Crystal & Space group & observed & Method & Remark & Theoretical band gap [eV] \\
\hline
Ca4RuO6 & R-3c & - & HSE06 & - & 1.9 \\
MgCu$_{2}$SiTe$_{4}$ & I$\bar{4}$2m & - & r2SCAN & - & 1.0 \\
rock-salt MgSe & Fm-3m & MgSe (zincblende, F-43m): band gap 4.0 eV & HSE06+D3 & - & 2.8 \\
beta-GaS & P6$_3$/mmc, #194 & band gap 2.5 eV & TASK & - & 2.6 \\
monoclinic MgAl$_{10}$O$_{16}$ & Cm, #8 & - & DD-RSH-CAM & - & 7.3 \\
orthorhombic perovskite LaTmO$_3$ & - & - & HSE06 & 4f levels left out & 6.5 \\
Cd2SeS & I-42d & - & HSE06 & - & 1.8 \\
orthorhombic Hg$_2$BeTe$_3$ & Cmc2$_1$, #36 & - & HSE06 & - & 1.2 \\